cubic yttrium oxide in Ia-3, H_i–O_i, charge 0, spin 1/2, about C1 symmetry, nucleus: Y with 7 O at 2.25 to 2.36 Å, 2.25 Å from the atom with the most spin
functional: HSE
remark: this charge is never the stable one; the isotropic part lacks core polarization
⁸⁹Y principal hyperfine coupling constant (smallest in magnitude): 7.29 MHz
intermediate-magnitude principal value of the ⁸⁹Y hyperfine tensor: 8.74 MHz
largest-magnitude principal value of the ⁸⁹Y hyperfine tensor: 9.25 MHz